DFT results

crystal & symmetry & theory & remark & result \\
\hline
CdBaB$_2$O$_5$ & C2 & PBEsol & - & harmonic average of the effective mass of holes over crystal directions 2.529 m0; Hill shear modulus 15.34 GPa; E$_{VRH}$ 41.62 GPa; VRH Poisson's ratio 0.357; polycrystalline longitudinal sound velocity 3.813 km s⁻¹ \\
TiNaKRbOF$_5$ & Imm2 & r2SCAN & doubtful & harmonic average of the effective mass of holes over crystal directions 3.791 m0 \\